First-principles data

rutile titanium dioxide, lanthanum on the titanium site | HSE06 (remark: not checked against measurements) | highest stable charge: 1 e | lowest stable charge: -1 e
bcc Mo(110)/melt-quenched MoO2/bcc Mo(110) junction with a MoO2 thickness of about 10 Å, min. energy over 3 small samples, stack read from bottom to top, orientation relationship: close-packed rows parallel | PBEsol + Landauer transport (remark: the same calculation in r2SCAN missed its lab check on sharp joins of pure metals; a learned potential made the glass; the film has reacted with the leads; its magnetic state is unsure) | specific resistance: 7.55 fΩ m² | mean electron reflection probability: 90.0 % | Landauer conductance per area: 0.1193 ×10¹⁵ S/m²
C [Fd-3m], interstitial Al | HSE06 (remark: a lower state may be missing; the host's gap may be too narrow; this method missed its lab check) | transition level above valence band (+3/+2): 0.63 eV | transition level below conduction band (+3/+2): 4.66 eV | transition level above valence band (+2/+1): 1.58 eV | transition level below conduction band (+2/+1): 3.71 eV | transition level above valence band (+1/0): 1.97 eV | transition level below conduction band (+1/0): 3.33 eV
crystalline Ga(NH3)Cl3, molecular crystal, space group Pbca, 8 formula units per primitive cell, hypothetical packing copied from the Al analogue | r2SCAN-D4//rev-vdW-DF2 (remark: the same calculation in rev-vdW-DF2 missed its lab check on differences between like compounds; melting and decomposition are ignored; a free molecule has an imaginary mode) | log10 of the vapor pressure in Pa (25 °C): -3.7 | log10 of the vapor pressure in Pa (100 °C): 0.0 | log10 of the vapor pressure in Pa (150 °C): 1.8 | log10 of the vapor pressure in Pa (200 °C): 3.1 | sublimation temperature at a vapor pressure of 1 Torr: 436 K
SiC (silicon carbide) [P63mc, no. 186], 4H, relaxed (pure) shear in the (10-10)[0001] system | r2SCAN | strain energy (at 21% shear strain): 233.6 meV/atom | strain energy (at 24.5% shear strain): 310.6 meV/atom | strain energy (at 28% shear strain): 393.5 meV/atom | strain energy (at 29.8% shear strain): 435.4 meV/atom
the aqueous cleavage of the Si-F bond of Si(OH)2F-F by water (helped by HF), 3 further explicit waters, etchant at 1 mol/L, associative path | ωB97M-V/SMD//B3LYP-D4 (remark: this method missed its lab check) | gas-phase electronic part of the Gibbs energy barrier at 25 °C: 45.2 kJ/mol | continuum solvation part of the Gibbs energy barrier at 25 °C: -41.4 kJ/mol | zero-point part of the Gibbs energy barrier at 25 °C: 1.3 kJ/mol | thermal enthalpy part of the Gibbs energy barrier at 25 °C: -1.7 kJ/mol | entropic (-TΔS) part of the Gibbs energy barrier at 25 °C: 53.9 kJ/mol
rock-salt magnesium oxide, sodium on the magnesium site, [defect] = 1×10²⁰ cm⁻³, q = -1, ignoring scattering from mobile carriers | r2SCAN + T-matrix and Boltzmann transport (remark: this method missed its lab check on dopants that give free carriers; the defect's scattering is probably a little low) | lattice thermal conductivity at 300 K (with only the defect's force-constant change): 49.9 W/(m K)
substitutional H atom in the top layer of Rh(111), H sits at the side of the vacancy, whose formation is included | rev-vdW-DF2 (remark: this method missed its lab check on pure metals) | substitution energy (H taken from gaseous ½ H2, Rh returned to solid Rh): 0.88 eV | segregation energy (from the like site 4.3 Å deep, negative if this site is favored): -1.07 eV
oxygen interstitial defect in amorphous In-Ga-Zn oxide of metal composition In:Ga:Zn = 2:1:3, at a site where it rests at charge 0 as a peroxide ion, with O bonded to Zn at 2.01 Å, Zn at 2.01 Å, Zn at 2.05 Å, and O bonded to Zn at 1.92 Å, In at 2.20 Å | HISS (remark: a learned potential made the glass; not checked against measurements, and a related check on crystals missed; a single hole may be bound too weakly; one site in one model) | transition level below conduction band (0/-1): 0.74 eV | transition level below conduction band (-1/-2): 1.72 eV | transition level above valence band (0/-1): 2.41 eV | transition level above valence band (-1/-2): 1.43 eV
Al4Ca [I4/mmm, no. 139], aluminum self-interstitial | PBEsol + transition-state theory with r2SCAN vibrations (remark: the same calculation in r2SCAN missed its lab check on diffusion in compounds) | log10 of the defect's own diffusion coefficient in cm²/s at 300 °C (along c): -7.0
α-cristobalite SiO2(101) slab bearing 4.9 single silanols (≡Si-OH) per square nanometer of surface, band of the symmetric Mo-Cl stretch of Cl bonded to Mo (one mode per cell) at the reacting site before the step O-MoCl4* + NH3 → O-MoCl3(NH2)* + HCl (earlier: MoCl5 binds at O-H and loses Cl as HCl), cell covering 1.6 square nanometres | rev-vdW-DF2 (remark: such values missed their lab check in r2SCAN+rVV10) | harmonic wavenumber: 392 cm-1
reaction CoCp(CO)2* → CoCp(CO)* + CO* on Co/Si-terminated CoSi(100) | harmonic transition-state theory on r2SCAN+rVV10//rev-vdW-DF2 (remark: the same calculation in rev-vdW-DF2 missed its lab check on barriers; the slab's lower magnetic state isn't used) | log10 of the forward rate constant in s⁻¹ (200 °C): 9.7 | log10 of the forward rate constant in s⁻¹ (300 °C): 10.2 | log10 of the forward rate constant in s⁻¹ (400 °C): 10.6 | log10 of the backward rate constant in s⁻¹ (300 °C, per site at unit coverages): -2.5 | log10 of the reaction probability per collision from the gas (300 °C): 0.0
bare cubic TaN(100), distorted, C atom (in C3H9Si; bonded to 3 H and Si; C-Si 1.92 Å) of reacted SiMe3(NHSiMe3) (split into C3H10NSi (on Ta) and C3H9Si (on Ta)), coverage 0.65 per nm² | r2SCAN ΔSCF on r2SCAN+rVV10 geometries (remark: not checked against measurements; the thin slab distorts; the surface is metastable, as it has a lower form; the slab is probably too thin, so it may be 0.4 eV off; other products may be lower) | core-level C 1s binding-energy shift (relative to C bonded to 3 H and Si in gaseous SiMe3(NHSiMe3), after adding the adsorbate-free surface's work function): -1.82 eV | initial-state part of the C 1s shift (relative to C bonded to 3 H and Si in gaseous SiMe3(NHSiMe3), after adding the adsorbate-free surface's work function): 0.41 eV | final-state (screening) part of the C 1s shift (relative to C bonded to 3 H and Si in gaseous SiMe3(NHSiMe3), after adding the adsorbate-free surface's work function): -2.23 eV
wet-chemical oxidation of the silicon–germanium bond in Si(GeH3)2F–GeH3 (SiGe cluster model) by aqueous peracetic acid, microsolvated by 3 additional H2O, c(etchant) = 1 mol/L, oxidation in multiple steps | B3LYP-D4/C-PCM (remark: this method missed its lab check; ωB97M-V's barriers for Ge and SiGe are far above those from measured etch rates) | Gibbs energy rise at 25 °C (between the two points that set ωB97M-V's barrier): 66.5 kJ/mol
wurtzite zinc oxide [P63mc, no. 186], beryllium on the zinc site, charge state 0, defect concentration 1×10²⁰ cm⁻³, orientational average | r2SCAN + T-matrix and Boltzmann transport (remark: this method missed its lab check) | lattice thermal conductivity at 200 K: 59.8 W/(m K) | lattice thermal conductivity at 400 K: 28.2 W/(m K) | lattice thermal conductivity at 600 K: 17.8 W/(m K)
AlMe3 adsorbed on β-Si3N4(0001) with 6.0 Si-H and 6.0 NH per nm², undissociated, 0.67 molecules/nm² | r2SCAN+rVV10 | net Bader charge on the adsorbate: 0.02 e | vacuum level shift on adsorption: 0.62 eV
amorphous phase of In-Ga-Zn-O with 4:1:1 cation stoichiometry, O atom (bonded to 4 In; 3.93 Å from the defect) at an O vacancy holding one H (charge +1; as H on metal; the missing O was bonded to 1 In and 2 Ga; nearest metals Ga at 1.8 Å, In at 2.3 Å, Ga at 2.7 Å, In at 3.6 Å and In at 3.6 Å) | HSE06 on r2SCAN geometries (remark: such values missed their lab check; a learned potential made the glass) | quadrupole coupling C_Q of ¹⁷O: -1.84 MHz
MoSi2 (molybdenum disilicide) [I4/mmm, no. 139], off-center O on the Mo site | LAK + defect scattering theory (remark: not checked against measurements; only the initial slope, as a whole at.% may add far less) | residual resistivity in the dilute limit (averaged over directions): 84.6 μΩ cm per at.%
a-GaZnO (Ga:Zn = 1:2), Ga atom (bonded to 5 O; 3.50 Å from the defect) at interstitial H (charge -1; as H on metal; nearest metals Ga at 1.6 Å, Zn at 1.8 Å, Zn at 2.8 Å, Ga at 2.9 Å and Ga at 2.9 Å) | HSE06 on r2SCAN geometries (remark: such values missed their lab check; a learned potential made the glass; usually not the lowest form at this charge; the sign means little, as η is near 1) | quadrupole coupling C_Q of ⁷¹Ga: -21.3 MHz
perovskite SrTiO3 with 3 Sr replaced by Ba in a supercell of 4 formula units, lowest arrangement found, (111) film at 0% biaxial strain, space group Pm, pseudocubic axes a ≤ b ≤ c, single domain at 0 K and fixed strain | LDA (remark: the same calculation in r2SCAN+rVV10 missed its lab check; for one orientation of the dopants; the cell is polar, so this may be a frozen ferroelectric's response; omits the quantum motion that keeps real SrTiO3 non-polar) | mean static permittivity: 136 | static permittivity normal to the film: 157 | static permittivity along a: 166 | static permittivity along b: 121 | static permittivity along c: 121
LaPt2Ge2 [P21/c, no. 14], structure optimized with r2SCAN, axes chosen so that a > c > b | LAK + Boltzmann transport with a constant relaxation time (remark: the same calculation in r2SCAN missed its lab check on Hall coefficients for a constant mean free path; so anisotropic that a polycrystal's value can lie far from the mean) | ordinary weak-field Hall coefficient at 295 K (negative if electron-like) (averaged over directions): 0.299 ×10⁻¹⁰ m³/C
single gas-phase pair of neutral Mo and Rh atoms, ΔE = E_pair − ΣE_atom, lowest electronic state identified | scalar-relativistic MP2 (remark: not checked against measurements) | interaction energy (0.45 Å apart): 3744.9 eV | interaction energy (0.5 Å apart): 2725.6 eV | interaction energy (0.6 Å apart): 1551.7 eV | interaction energy (0.7 Å apart): 917.6 eV | interaction energy (0.8 Å apart): 535.1 eV | interaction energy (0.9 Å apart): 311.7 eV
hydrogenated amorphous silicon nitride (SiN:H) with 20% H (modelled as Si44N62H26), one H2O molecule, at one cell's bottleneck, in a ring of 9 Si and 9 N atoms, centred 1.7 Å from the nearest atom of the undisturbed glass, closest contact H to H 1.36 Å, at the transition state | r2SCAN+rVV10 (remark: the glass is a bond-switching model; for the intact gas, which may also react with the glass) | harmonic wavenumber of the guest with the glass held still (highest mode): 3440 cm-1 | harmonic wavenumber of the guest with the glass held still (2nd highest mode): 3190 cm-1 | harmonic wavenumber of the guest with the glass held still (3rd highest mode): 1600 cm-1 | harmonic wavenumber of the guest with the glass held still (4th highest mode): 930 cm-1 | harmonic wavenumber of the guest with the glass held still (5th highest mode): 700 cm-1 | harmonic wavenumber of the guest with the glass held still (6th highest mode): 550 cm-1
gaseous WCl2Br2, name: dibromodichlorotungsten | binary-encounter-Bethe (BEB) theory on Hartree-Fock orbitals with an ωB97M-V threshold (remark: not checked against measurements; Hartree-Fock's electronic state may differ from DFT's) | total electron-impact ionization cross section at 70 eV: 17.7 Å² | total electron-impact ionization cross section at 100 eV: 16.9 Å² | total electron-impact ionization cross section at 200 eV: 13.0 Å² | total electron-impact ionization cross section at 500 eV: 7.48 Å² | total electron-impact ionization cross section at 1000 eV: 4.49 Å²
reaction Ni(dmap)2(g) + 1/2 Si2H6(g) → NiSi(s) + 2 CH3N(CH3)CH2C(CH3)O(g) + 5/2 H2(g), dmap: 1-dimethylamino-2-propoxide | ωB97M(2) with measured sublimation enthalpies and rev-vdW-DF2's formation energy of the solid (remark: the same calculation in ωB97M-V missed its lab check) | reaction enthalpy at 298 K: 0.34 eV
reactant complex (RC) for the ligand-exchange reaction SiH2Cl2 + AlCl3 → SiHCl3 + AlHCl2 in the gas phase, singlet spin state | r2SCAN-D4//ωB97X-D3(BJ) (remark: not checked against measurements) | enthalpy at 298 K relative to the separated reactants: -41.8 kJ/mol
the gas-phase reaction Bi(NMe2) → Bi + NMe2 | ωB97M-V//PBE0-D3(BJ) (remark: not checked against measurements; a ground state's spin is unsure) | bond dissociation enthalpy at 298 K: 143.0 kJ/mol | Gibbs energy of reaction at 298 K and 1 bar: 107 kJ/mol | Gibbs energy of reaction at 500 K and 1 bar: 83 kJ/mol | Gibbs energy of reaction at 700 K and 1 bar: 60 kJ/mol
the gas-phase ion-pair formation e⁻ + AsH(NMe2) → As(NMe2)⁺ + H⁻ + e⁻ | CCSD(T)//ωB97X-D3(BJ) (remark: not checked against measurements) | thermochemical threshold energy at 0 K: 8.98 eV
fluorinated (-111) surface of monoclinic ZrO2 with 18.0 F atoms per nm², reaction ZrI4* → Zr vacancy + ZrI4(g) at a top Zr atom (originally bonded to already come out onto the surface, 6.4 Å from its site, and has 6 F), rebuilt surface geometry, in-plane cell area 1.33 nm² | rev-vdW-DF2//r2SCAN+rVV10 (remark: not checked against measurements; a state may be metastable; includes a rearrangement of the surface; the surface has many rebuilt forms, and lower ones may exist; the surface is metastable, as it has a lower form) | desorption energy of the etch product: 1.66 eV
In(NMe2)3 adsorbed on bare Cu(111), coverage 0.67 per nm², intact | r2SCAN+rVV10 (remark: this method missed its lab check; counts from the monomer, though the vapour can be largely dimers) | adsorption energy (negative if bound): -3.15 eV
amorphous phase of In-Ga-Zn-O with 3:1:2 cation stoichiometry, In atom (neighbours O at 2.09, 2.10, 2.16, 2.17, 2.37 and 2.41 Å; nearest metal Ga at 3.14 Å; 2.84 Å from the defect) at interstitial H (charge +1; as a hydroxyl; nearest metals Ga at 2.7 Å, In at 2.8 Å, In at 2.8 Å, In at 2.8 Å and Zn at 2.9 Å) | r2SCAN (remark: such values missed their lab check, which had only other elements; a learned potential made the glass; includes a lasting rearrangement of the glass) | quadrupole coupling C_Q of ¹¹⁵In: 326 MHz | field-gradient asymmetry η: 0.20
tetragonal (P42/nmc) Hf0.5Zr0.5O2 co-doped with La on 6.25% and Ge on 3.12% of the cation sites, with compensating vacancies on 1.56% of the O sites, stress-free, Zr15Hf14La2GeO63 SQS supercell, one configuration | r2SCAN (remark: the same calculation in r2SCAN+rVV10 missed its lab check) | mean static permittivity (at fixed strain): 46.0 | lowest principal static permittivity (at fixed strain): 21.8 | middle principal static permittivity (at fixed strain): 49.2 | highest principal static permittivity (at fixed strain): 67.0